First-principles data

Formula; Symmetry; System; Theory; Remark; Result; lab value
BaInAs; I4₁md; -; PBE; -; density of states within about 0.2 eV of the Fermi energy 0.350 states/eV per atom; -
SiSn; P3̄m1; -; PBE; -; "density of states within about 0.2 eV of the Fermi energy 0.304 states/eV per atom; Hill shear modulus 20.18 GPa; Young's modulus (Voigt–Reuss–Hill average) 53.30 GPa; elastic constant C11 67.44 GPa; elastic constant C12 38.40 GPa; elastic constant C13 32.93 GPa"; -
β-scandium; -; -; WC; -; "density of states within about 0.2 eV of the Fermi energy 2.518 states/eV per atom; Fermi-surface average of vF 2.322 10⁵ m/s"; -
L12 TiPt3; Pm-3m; -; LDA; doubtful; density of states within about 0.2 eV of the Fermi energy 0.396 states/eV per atom; -
zirconium(III) nitride; P6₃/mmc; uniaxial strain ε = +1.5% along [112̄0]; AM05; -; density of states within about 0.2 eV of the Fermi energy 0.253 states/eV per atom; -
chromium disulfide; P3̄m1; uniaxial strain ∥ [11̄00]: +2.4%, transverse dimensions constant; LDA; -; "density of states within about 0.2 eV of the Fermi energy 0.682 states/eV per atom; Fermi-surface average of vF 2.643 10⁵ m/s; spin polarization near EF 84.53 %; maximum site-projected spin moment 2.211 μ_B"; -
RuNiAl₂; Fm3̄m; -; PBE; -; "density of states within about 0.2 eV of the Fermi energy 0.410 states/eV per atom; Fermi-surface average of vF 4.419 10⁵ m/s; isotropically averaged Drude plasma energy 4.836 eV; orientation-averaged ρλ product 12.95 10⁻¹⁶ Ω m²"; -
CuSbTe2; R3m; at 4 GPa; PBE; -; "density of states within about 0.2 eV of the Fermi energy 0.550 states/eV per atom; Fermi-surface average of vF 6.795 10⁵ m/s"; -
Ge5Si2C3; R3m; +1.2% shear strain between [0001] and [11-20]; GFN1-xTB (tight binding); -; "density of states within about 0.2 eV of the Fermi energy 0.102 states/eV per atom; strain energy -1.945 meV atom⁻¹; τ_shear -0.684 GPa"; -
Hf₂TiIrSi₄; Pm; uniaxial strain ε = -2.25% along [010]; rSCAN; -; density of states within about 0.2 eV of the Fermi energy 0.381 states/eV per atom; -
Si₅C₄Ge; P3m1; P = 12 GPa; GFN1-xTB (tight binding); doubtful: it relaxed to a cell whose proportions differ from the given one's by over 8%; density of states within about 0.2 eV of the Fermi energy 0.100 states/eV per atom; -
rock-salt cobaltous oxide; Fm3̄m; constrained to the FeO lattice; revPBE; -; "density of states within about 0.2 eV of the Fermi energy 1.927 states/eV per atom; Fermi-surface average of vF 0.892 10⁵ m/s; spin polarization near EF -91.81 %; maximum site-projected spin moment 2.673 μ_B"; unstrained CoO (NaCl type, Fm-3m): ordered moment = 3.8 μB (for Co, extrapolated to 0 K)